Task: estimate the HSE06 hybrid DFT result for YCuTe2 [P3m1, trigonal].
Answer: calculated least direct gap 2.13 eV

Q: What does r2SCAN meta-GGA give for Mn3GaN [Pm-3m, cubic]?
A: The energy of formation is -0.41 eV/atom.

Q: What does r2SCAN meta-GGA give for ThCr2B6 [Immm, orthorhombic]?
A: The energy of formation is -0.56 eV/atom.

Task: estimate the AMSET without the carriers' screening of phonons (r2SCAN's bands fitted to HSE06's, with spin-orbit coupling) result for Mg3CdSe4 [P-43m].
Answer: mobility of holes at 600 K by AMSET 5 cm²/(V s), peak power factor with holes at 600 K by AMSET 7.6 μW/(cm K²), Seebeck coefficient with 10¹⁹ holes per cm³ at 600 K by AMSET 481 μV/K, peak figure of merit with holes at 600 K for an assumed lattice 0.34, mobility of holes at 600 K by AMSET along the second-best axis 5 cm²/(V s) and rate at which polar phonons scatter holes in the pure crystal at 600 K 272.1 per ps